Computed values

gaseous TaMe⁻ (quartet, anion of: methyltantalum) was studied in ωB97X-D3(BJ), where its Hirshfeld charge on the Ta atom equals -0.60 e, its Hirshfeld charge on the methyl ligand equals -0.40 e, its Hirshfeld spin population on the Ta atom equals 2.92 and its Hirshfeld spin population on the methyl ligand equals 0.08.
gaseous TaFCl3 (name: trichlorofluorotantalum) was studied in ωB97X-D3(BJ), where its Hirshfeld charge on the Ta atom equals 0.64 e, its Hirshfeld charge on the F atom equals -0.21 e, its Hirshfeld charge on each Cl atom equals -0.14 e, its Hirshfeld spin population on the Ta atom equals 0.80, its Hirshfeld spin population on the F atom equals 0.03 and its Hirshfeld spin population on each Cl atom equals 0.06.
gaseous TaF5(CO)⁺ (doublet, rearranged, cation of: carbonylpentafluorotantalum) was studied in ωB97X-D3(BJ), where its Hirshfeld charge on the Ta atom equals 1.20 e, its least positive Hirshfeld charge on one F atom equals -0.13 e, its most positive Hirshfeld charge on one F atom equals 0.08 e, its Hirshfeld spin population on the Ta atom equals 0.01, its lowest Hirshfeld spin population on one F atom equals 0.00 and its highest Hirshfeld spin population on one F atom equals 0.14.
Within ωB97X-D3(BJ), gaseous TaCl2(NH2) (name: amidodichlorotantalum) (remark: a ground state's spin is unsure) is found to have a Hirshfeld charge on the Ta atom of 0.41 e, a Hirshfeld charge on each Cl atom of -0.17 e and a Hirshfeld charge on the amido ligand of -0.07 e.
Within ωB97X-D3(BJ), gaseous TaCl3(OEt)⁺ (singlet, cation of: trichloro(ethoxo)tantalum) is found to have a Hirshfeld charge on the Ta atom of 0.83 e, a Hirshfeld charge on each Cl atom of 0.01 e and a Hirshfeld charge on the ethoxo ligand of 0.14 e.
Within ωB97X-D3(BJ), gaseous Ta(NMe2)2⁻ (triplet, anion of: bis(dimethylamido)tantalum) is found to have a Hirshfeld charge on the Ta atom of -0.20 e, a Hirshfeld charge on each dimethylamido ligand of -0.40 e, a Hirshfeld spin population on the Ta atom of 1.94 and a Hirshfeld spin population on each dimethylamido ligand of 0.03.
Within ωB97X-D3(BJ), gaseous TaCl4(dmp)⁺ (doublet, cation of: tetrachloro(3-dimethylaminopropyl)tantalum) (remark: the ion is at best metastable) is found to have a Hirshfeld charge on the Ta atom of 0.62 e, a least positive Hirshfeld charge on one Cl atom of -0.07 e, a most positive Hirshfeld charge on one Cl atom of 0.00 e, a Hirshfeld charge on the 3-dimethylaminopropyl ligand of 0.56 e, a Hirshfeld spin population on the Ta atom of 0.14 and a lowest Hirshfeld spin population on one Cl atom of 0.01.
Within ωB97X-D3(BJ), gaseous TaS⁻ (triplet, anion of: tantalum monosulfide) is found to have a Hirshfeld charge on the Ta atom of -0.43 e, a Hirshfeld charge on the S atom of -0.57 e, a Hirshfeld spin population on the Ta atom of 2.04 and a Hirshfeld spin population on the S atom of -0.04.
Within ωB97X-D3(BJ), gaseous TaI4⁻ (triplet, anion of: tantalum tetraiodide) is found to have a Hirshfeld charge on the Ta atom of 0.15 e, a Hirshfeld charge on each I atom of -0.29 e, a Hirshfeld spin population on the Ta atom of 1.55 and a Hirshfeld spin population on each I atom of 0.11.
gaseous TaCl3(OtBu)⁻ (singlet, anion of: (tert-butoxo)trichlorotantalum) was studied in ωB97X-D3(BJ), where its Hirshfeld charge on the Ta atom equals 0.20 e, its Hirshfeld charge on each Cl atom equals -0.33 e and its Hirshfeld charge on the tert-butoxo ligand equals -0.24 e.
gaseous TaCl4(acac)⁻ (doublet, anion of: (acetylacetonato)tetrachlorotantalum) was studied in ωB97X-D3(BJ), where its Hirshfeld charge on the Ta atom equals 0.58 e, its least positive Hirshfeld charge on one Cl atom equals -0.30 e, its most positive Hirshfeld charge on one Cl atom equals -0.29 e, its Hirshfeld charge on the acetylacetonato ligand equals -0.39 e, its Hirshfeld spin population on the Ta atom equals 0.28 and its lowest Hirshfeld spin population on one Cl atom equals 0.01.
Within ωB97X-D3(BJ), gaseous TaMe4⁻ (triplet, anion of: tetramethyltantalum) is found to have a Hirshfeld charge on the Ta atom of 0.39 e, a Hirshfeld charge on each methyl ligand of -0.35 e, a Hirshfeld spin population on the Ta atom of 1.61 and a Hirshfeld spin population on each methyl ligand of 0.1.
gaseous TaCl4Br (name: bromotetrachlorotantalum) was studied in ωB97X-D3(BJ), where its Hirshfeld charge on the Ta atom equals 0.58 e, its least positive Hirshfeld charge on one Cl atom equals -0.16 e, its most positive Hirshfeld charge on one Cl atom equals -0.10 e and its Hirshfeld charge on the Br atom equals -0.07 e.
gaseous TaCl5(NHMe2)⁺ (doublet, in loosely held pieces, cation of: pentachloro(dimethylamine)tantalum) was studied in ωB97X-D3(BJ), where its Hirshfeld charge on the Ta atom equals 0.62 e, its least positive Hirshfeld charge on one Cl atom equals -0.18 e, its most positive Hirshfeld charge on one Cl atom equals -0.03 e, its Hirshfeld spin population on the Ta atom equals 0.00, its lowest Hirshfeld spin population on one Cl atom equals 0.00 and its highest Hirshfeld spin population on one Cl atom equals 0.01.
gaseous Ta(OEt)4⁻ (singlet, anion of: tetraethoxotantalum) was studied in ωB97X-D3(BJ), where its Hirshfeld charge on the Ta atom equals 0.32 e and its Hirshfeld charge on each ethoxo ligand equals -0.33 e.
Within ωB97X-D3(BJ), gaseous TaClBr2⁺ (doublet, cation of: dibromochlorotantalum) is found to have a Hirshfeld charge on the Ta atom of 0.73 e, a Hirshfeld charge on the Cl atom of 0.05 e, a Hirshfeld charge on each Br atom of 0.11 e, a Hirshfeld spin population on the Ta atom of 1.00, a Hirshfeld spin population on the Cl atom of 0.00 and a Hirshfeld spin population on each Br atom of 0.00.
gaseous TaBr (name: tantalum monobromide) was studied in ωB97X-D3(BJ) (remark: a ground state's spin is unsure), where its Hirshfeld charge on the Ta atom equals 0.15 e, its Hirshfeld charge on the Br atom equals -0.15 e, its Hirshfeld spin population on the Ta atom equals 1.95 and its Hirshfeld spin population on the Br atom equals 0.06.
gaseous TaO(NH2)⁺ (doublet, cation of: amidooxotantalum) was studied in ωB97X-D3(BJ), where its Hirshfeld charge on the Ta atom equals 1.15 e, its Hirshfeld charge on the O atom equals -0.26 e, its Hirshfeld charge on the amido ligand equals 0.11 e, its Hirshfeld spin population on the Ta atom equals 1.02, its Hirshfeld spin population on the O atom equals -0.01 and its Hirshfeld spin population on the amido ligand equals 0.00.
gaseous TaCl2(NMe2) (name: dichloro(dimethylamido)tantalum) was studied in ωB97X-D3(BJ) (remark: a ground state's spin is unsure), where its Hirshfeld charge on the Ta atom equals 0.35 e, its Hirshfeld charge on each Cl atom equals -0.17 e and its Hirshfeld charge on the dimethylamido ligand equals -0.01 e.
gaseous Ta(NEtMe)⁻ (quartet, anion of: (ethylmethylamido)tantalum) was studied in ωB97X-D3(BJ), where its Hirshfeld charge on the Ta atom equals -0.62 e, its Hirshfeld charge on the ethylmethylamido ligand equals -0.38 e, its Hirshfeld spin population on the Ta atom equals 2.90 and its Hirshfeld spin population on the ethylmethylamido ligand equals 0.10.
gaseous TaF4Cl⁻ (doublet, anion of: chlorotetrafluorotantalum) was studied in ωB97X-D3(BJ), where its Hirshfeld charge on the Ta atom equals 0.61 e, its least positive Hirshfeld charge on one F atom equals -0.35 e, its most positive Hirshfeld charge on one F atom equals -0.27 e, its Hirshfeld charge on the Cl atom equals -0.40 e, its Hirshfeld spin population on the Ta atom equals 0.80 and its lowest Hirshfeld spin population on one F atom equals 0.00.
gaseous TaClBr3 (name: tribromochlorotantalum) was studied in ωB97X-D3(BJ), where its Hirshfeld charge on the Ta atom equals 0.46 e, its Hirshfeld charge on the Cl atom equals -0.13 e, its Hirshfeld charge on each Br atom equals -0.11 e, its Hirshfeld spin population on the Ta atom equals 0.77, its Hirshfeld spin population on the Cl atom equals 0.05 and its Hirshfeld spin population on each Br atom equals 0.06.